First-principles data

## V₃Mo₂Cr₄ [P3̄m1], at 10 GPa
MACE-MPA-0 (machine-learned potential) results
volume: 12.7 Å³ per atom